Compound  Case  Method  Remark  ²⁷Al nuclear quadrupole coupling constant (NQCC) [MHz]  Site spin magnetisation (Voronoi-cell integration) [electrons]
wurtzite aluminum nitride  substitutional Zn on the Al site complexed with substitutional Ca on the Al site (Zn_Al–Ca_Al), charge +1, spin 3/2, about Cs symmetry, nucleus: Al with 4 N at 1.86 to 1.90 Å, 1.9 Å from the atom with the most spin, mean of 2 alike, the higher in isotropic coupling's size of 2 such  DD-PBE0 on HSE06 geometries  a state with opposed spins is lower; the ground state is unsure  6.17  -0.005